{"formula": "Bi3Sr4Rb3KAs", "sg": "#107", "xc": "optPBE-vdW", "energy of mixing from KRb3Sr4Bi4 and KRb3Sr4As4 in the I4mm structure [meV/atom]": 8.400}
{"formula": "AlZnPdRh", "sg": "#99", "case": "at a pressure of 6 GPa", "xc": "r2SCAN meta-GGA", "lowest optical phonon at the zone centre (negative if imaginary) [cm⁻¹]": 133.4}
{"formula": "anti-ThCr2Si2-type BiLa2O2", "case": "+2.25% shear, axes [001] and [100]", "xc": "DFT (PBEsol)", "calculated band gap [eV]": 0.00}
{"formula": "CsCaLaI6", "sg": "P312", "xc": "r2SCAN meta-GGA", "formation energy [eV/atom]": -1.96}
{"formula": "YAgMgCa", "sg": "#216", "case": "[110] axis strained uniaxially by +3.6%", "xc": "rMS-RPBEl", "volume [Å³/atom]": 27.7}
{"formula": "BeZn4SeTe4", "sg": "Imm2", "case": "+1% biaxial strain in the (100) plane", "xc": "DFT (PBEsol)", "volume [Å³/atom]": 25.9}
{"formula": "Zr2Ta3Sc", "sg": "#189", "xc": "r2SCAN meta-GGA", "formation energy [eV/atom]": 0.25}
{"formula": "Ag4BaSb2", "sg": "#166", "case": "using the SrAg4Sb2 cell parameters", "xc": "LDA+U+SOC", "density of states within about 0.2 eV of the Fermi level [states/eV per atom]": 0.178}